Calculations on tetragonal V<sub>2</sub>BiYO<sub>8</sub> [I-4m2] (+3% (110) biaxial strain) with CHGNet 0.3.0 (machine-learned potential) yield an energy relative to the unstrained cell of 8.794 meV/atom and a mean in-plane stress, positive in tension of 3.275 GPa.

Calculations on cubic HgLiP [F-43m] with r2SCAN+D3(BJ) yield a volume of 19 Å³ per atom.

Calculations on monoclinic VInSe<sub>4</sub> [P2<sub>1</sub>/c] (+1% [010] uniaxial strain, lateral dimensions fixed) with DFT-PBEsol yield a net magnetic moment of 0.2 μB per atom.

With DFT-PBEsol, we obtain for hexagonal Co<sub>6</sub>HfGe<sub>6</sub> [P6/mmm] (+1.2% (0001) biaxial strain) a lattice constant a of 5.039 Å, a lattice constant c of 7.637 Å, a density of 9.571 g/cm³, a mean distance to the nearest neighbour of 2.421 Å, a shortest distance from Hf to its first shell of neighbours of 2.594 Å and a longest distance from Hf to its first shell of neighbours of 3.158 Å.